When the conversion of adsorbed HCOOH to adsorbed HCOO plus adsorbed hydrogen on Rh(211) covered beforehand by 1.7 hfac per nm² (1.78 nm² cell, hfac: hexafluoroacetylacetonate) is calculated with optB88-vdW//rev-vdW-DF2 (remark: not checked against measurements; the layer has a lower arrangement that the search missed; the search may have missed a lower arrangement of the layer), the reaction energy with each species adsorbed separately is -0.66 eV.
We ran rev-vdW-DF2 on the reaction Al(CH3CH(CH2)CH3)2Cl* → Al(CH3CH(CH2)CH3)2* + Cl* on Al/Ru-terminated RuAl(110) (remark: this method puts whole depositions too far uphill) and found that its reaction energy with each species adsorbed separately is 0.14 eV.
When the elementary step HCOOH* + * → HCO* + OH* on Ir(100) is calculated with RPBE//rev-vdW-DF2 (remark: not checked against measurements), the reaction energy with each species adsorbed separately is -0.32 eV.
We ran optB88-vdW//rev-vdW-DF2 on the bond-breaking step N2O* → NO* + nitrogen adatom on molybdenum (110) with a preadsorbed CH2CHCH2 density of 2.7 nm⁻² (cell cross-section 1.12 nm^2) (remark: not checked against measurements; an adsorbed state may be short-lived; it may split as it lands) and found that its reaction energy with each species adsorbed separately is -1.83 eV.
We ran RPBE//rev-vdW-DF2 on the elementary step Al(Me-amd)(CH3)* → Al(CH3)* + Me-amd* on the Al-terminated Ni2Al3(10-11) surface (Me-amd: N,N'-dimethylacetamidinate) (remark: this method puts whole depositions too far uphill) and found that its reaction energy with each species adsorbed separately is -0.49 eV.
We ran r2SCAN+rVV10 on the etch step (*O)3SiF + HF(g) + NH3(g) → (*O)2SiF2 + *OH + NH3(g) (HF breaking the Si-O back bond, with NH3 as the proton's relay) on (10-10) α-quartz SiO2 bearing 7.6 vicinal OH groups per nm² (supercell cross-section 1.31 nm²) (remark: not checked against measurements; the reference surface relaxed to a lower form) and found that its E_rxn (non-interacting products minus non-interacting reactants) is 0.02 eV, its net energy change from separated reactants to separated products at the best site located is -0.42 eV and its final-state energy relative to the separated reactants (products still adsorbed) is -0.43 eV.
When the reaction Pt(CH3)2(cod)* + H* → Pt(CH3)(cod)* + CH4* on Pt(111) (cod: 1,5-cyclooctadiene) is calculated with optB88-vdW//rev-vdW-DF2 (remark: this method puts whole depositions too far uphill), the reaction energy with each species adsorbed separately is -0.57 eV.
When the reaction Mo(N(CH3)2)2* → Mo(N(CH3)2)* + N(CH3)2* on Mo/Si-terminated tetragonal MoSi2(110) is calculated with rev-vdW-DF2 (remark: this method puts whole depositions too far uphill), the reaction energy with each species adsorbed separately is 0.97 eV.
When the reaction Nb-O + NH3 → Nb-NH2 + H-O of one molecule with one Nb-O bond in Nb2O5 glass (for one representative 2.05 Å Nb–O bond, attacked Nb coordinated by 7 O, leaving O by 2 Nb, Nb–O–Nb angle 110°) is calculated with rev-vdW-DF2 on r2SCAN+rVV10 geometries (remark: the same calculation in r2SCAN+rVV10 missed its lab check on reaction energies; a learned potential made the glass; other bonds change too; the search is unsure in glasses with a metal; the attacked bond doesn't fully break), the net reaction energy E_rxn (reference: molecule in vacuum and empty glass matrix, negative values favorable) is 0.29 eV.
We ran r2SCAN+rVV10//rev-vdW-DF2 on bond scission in Mo(NH2)(PF3)5* to give Mo(PF3)5* and NH2* on a β-Mo2N(001) slab terminated by Mo and N atoms (remark: this method puts whole depositions too far uphill) and found that its reaction energy with each species adsorbed separately is -1.66 eV.
We ran r2SCAN+rVV10//rev-vdW-DF2 on SiCH3* → CH3* + Si* on the Co/Si-terminated CoSi2(110) surface (remark: not checked against measurements) and found that its reaction energy with each species adsorbed separately is 0.77 eV.
We ran HSE06-D3(BJ)//r2SCAN+rVV10 on the reaction GeH3* → GeH2* + H* (decomposition of an adsorbed fragment; the group's H moves to a surface Si atom that is three or more bonds from its site, and its Ge atom bonds to a surface Si atom that is bonded to its site) at the two atoms of one dimer (Si-GeH3 and Si-H) on otherwise clean Si(001)-2×1 with its in-plane lattice constant strained by −1.5% (periodic surface cell, 2.29 nm²) (remark: not checked against measurements; its electronic state is in doubt) and found that its reaction energy to the product at the most stable site found is -1.02 eV.
We ran rev-vdW-DF2 on the reaction SiHCl3* → SiCl3* + H* on Si-terminated Mo3Si(110) precovered with 8.9 C per nm² (1.35 nm² cell) (remark: not checked against measurements; the surface itself rearranges; an adsorbed state may be short-lived; may include a further rebuilding of the surface) and found that its reaction energy with each species adsorbed separately is -1.11 eV.
We ran RPBE//rev-vdW-DF2 on Al(CH3)2_ads + CuI_ads → Al(CH3)2I_ads + Cu_ads on mixed Al/Cu-terminated θ-CuAl2(101) (remark: this method puts whole depositions too far uphill; an adsorbate has partly split) and found that its reaction energy with each species adsorbed separately is 0.11 eV.
When the reaction Ti(CH3)2Cp2* → Ti(CH3)2(Cp)* + (Cp)* on Si/Ti-terminated C54-TiSi2(131) (axes a < b < c) is calculated with RPBE//rev-vdW-DF2 (remark: this method puts whole depositions too far uphill), the reaction energy with each species adsorbed separately is -1.52 eV.
When the reaction O-H* + FeCp2 → O-Fe(C5H5)* + CpH (first ligand exchange) on hydroxylated m-HfO2(-111) with 2.3 terminal and 2.3 bridging OH groups per nm² (periodic surface cell, 1.31 nm²) is calculated with RPBE//r2SCAN+rVV10 (remark: not checked against measurements; the path was followed in a higher electronic state), the reaction energy excluding product desorption (separated reactants to adsorbed products) is 2.28 eV and the product desorption energy is -0.32 eV.
We ran optB88-vdW//rev-vdW-DF2 on surface reaction CCHCHCC* → CHCHC* + C2* over Al-terminated D0_23-ZrAl3(110) (remark: not checked against measurements) and found that its reaction energy with each species adsorbed separately is 0.47 eV.
We ran HSE06-D3(BJ)//r2SCAN+rVV10 on the reaction SiH2Cl2(g) → SiH2Cl* + Cl* (dissociative adsorption; SiH2Cl goes to the Ge atom and Cl to the Ga atom) at the two atoms of one dimer (bare Ge and bare Ga) on otherwise hydrogen-covered germanium (001)-(2×1) surface (periodic surface cell, 2.56 nm²) (remark: not checked against measurements; its electronic state is in doubt) and found that its reaction energy from separated reactants to product is -1.27 eV.
We ran RPBE//rev-vdW-DF2 on the reaction RuO(cymene)* → Ru(cymene)* + O* on Ru(10-15) precovered with 8.9 O per nm² (1.69 nm² cell, cymene: p-cymene) (remark: this method puts whole depositions too far uphill; the layer rearranges into a higher form than its reference, and a lower one may exist; the layer rearranges into a lower form than its reference; the layer has a lower arrangement that the search missed; the search may have missed a lower arrangement of the layer) and found that its reaction energy with each species adsorbed separately is -0.77 eV.
When the reaction N-SiHCl2* + NH2 → N-SiCl2* + NH3 (hydrogen abstraction by a radical; following N-H* + SiHCl3 → N-SiHCl2* + HCl; the grafted Si is bonded to one NH of the surface) on β-Si3N4(0001) with 6.0 NH2 and 6.0 NH per nm² (1.50 nm² cell) is calculated with HSE06-D3(BJ)//r2SCAN+rVV10 (remark: not checked against measurements), the E_rxn (non-interacting reactants to non-interacting products) is -0.91 eV, the energy change on going from infinitely separated reactants to surface-bound products, before any desorb is -1.16 eV and the gaseous product desorption energy is 0.25 eV.
When the reaction Hf(CH3O)(MeCp)2(CH3)* → Hf(CH3O)(MeCp)(CH3)* + (MeCp)* on Si-terminated HfSi(210) (axes b < c < a) is calculated with rev-vdW-DF2 (remark: this method puts whole depositions too far uphill), the reaction energy with each species adsorbed separately is -1.18 eV.
We ran r2SCAN+rVV10//rev-vdW-DF2 on CH3CH2CH* dissociation to CH3CH2C* + H* on the Ti5Si3(0001) surface exposing both Si and Ti (remark: not checked against measurements; run without spin, with rev-vdW-DF2's change with spin added; the program warned about an electronic state) and found that its reaction energy with each species adsorbed separately is -1.18 eV.
We ran rev-vdW-DF2 on the reaction Ni(Me-amd)* → Ni* + Me-amd* on Al-terminated NiAl(100) (Me-amd: N,N'-dimethylacetamidinate) (remark: this method puts whole depositions too far uphill) and found that its reaction energy with each species adsorbed separately is -0.22 eV.
When the surface reaction CC(O)CHC(CF2)O* → CC(O)CHC(CF)O* + F* over η2-CuAl(001) (Al/Cu termination, b < c < a setting) is calculated with r2SCAN+rVV10//rev-vdW-DF2 (remark: not checked against measurements; the surface itself rearranges), the reaction energy with each species adsorbed separately is -1.69 eV.
When the elementary step cyclo[C(CH3)(SiCl3)CHCHCHCH]* → cyclo[C(CH3)(SiCl2)CHCHCHCH]* + Cl* on ZrSi2(021) with Si termination (lattice setting c < a < b) is calculated with r2SCAN+rVV10//rev-vdW-DF2 (remark: not checked against measurements), the reaction energy with each species adsorbed separately is -1.23 eV.
When the reaction SiHCl3* → SiHCl2* + Cl* on Ru/Si-terminated CsCl-type RuSi(110) precovered with 14.4 Si per nm² (0.97 nm² cell) is calculated with rev-vdW-DF2 (remark: not checked against measurements; the surface itself rearranges), the reaction energy with each species adsorbed separately is -0.54 eV.
We ran r2SCAN+rVV10 on the reaction Ga(C2H5)2* → GaH(C2H5)* + C2H4(g) (β-hydride elimination; the group's β H atom goes to the Ga atom that bore the alkyl) at the two atoms of one dimer (Ge-Ga(C2H5)2 and Ge-H) on otherwise H-covered Si(001)-2×1, with its top layer of Ge (2.36 nm² cell) (remark: not checked against measurements) and found that its energy of reaction including desorption of the gaseous product is 1.48 eV, its reaction energy to the adsorbed products, before desorption is 0.87 eV and its gaseous product desorption energy is 0.61 eV.
We ran optB88-vdW//rev-vdW-DF2 on the reaction SiHCl3* → SiHCl2* + Cl* on Si-terminated NbSi2(10-12) precovered with 3.9 N(CH3)2 per nm² (1.53 nm² cell) (remark: not checked against measurements; the surface itself rearranges; the layer rearranges into a higher form than its reference, and a lower one may exist) and found that its reaction energy with each species adsorbed separately is -0.19 eV.
We ran PBE0-D3(BJ) on r2SCAN+rVV10 geometries on the reaction Si-N + HBr → Si-Br + H-N of one molecule with one Si-N bond in amorphous SiOCN with 11 at.% H (Si40O40N18C10H14 model) (single typical bond, r = 1.74 Å, nearest neighbors 3 O + 1 N for the attacked Si and 1 H + 2 Si for the leaving N, θ = 107° and 139° to the bond at that N) (remark: the same calculation in r2SCAN+rVV10 missed its lab check on reaction energies; the glass is a bond-switching model; the attacked bond doesn't fully break) and found that its net reaction energy E_rxn (reference: molecule in vacuum and empty glass matrix, negative values favorable) is 0.93 eV.
When the reaction O-InMe2* + H2O2 → O-InMe(OMe)* + H2O (oxidant's insertion; following O-H* + InMe3 → O-InMe2* + CH4; the grafted In is bonded to one O and one OH of the surface) on hydroxylated bixbyite In2O3(111) surface with a bridging OH density of 3.4 nm⁻² (periodic surface cell, 1.78 nm²) is calculated with r2SCAN+rVV10 (remark: not checked against measurements; other bonds change too), the reaction energy with both reactants and products at infinite separation is -2.85 eV, the reaction energy excluding product desorption (separated reactants to adsorbed products) is -3.74 eV and the product desorption energy is 0.88 eV.
When the decomposition of CHCHNH* into CHCHN* and H* over Ni/Si-terminated NiSi(010) (lattice constants ordered b < a < c) is calculated with r2SCAN+rVV10//rev-vdW-DF2 (remark: not checked against measurements), the reaction energy with each species adsorbed separately is 0.18 eV.
When the reaction Si3H8* → SiH3SiH2* + SiH3* on Si-terminated IrSi(011) (axes b < a < c) precovered with 2.5 CH2CHCH2 per nm² (1.57 nm² cell) is calculated with optB88-vdW//rev-vdW-DF2 (remark: not checked against measurements; it may split as it lands), the reaction energy with each species adsorbed separately is -2.60 eV.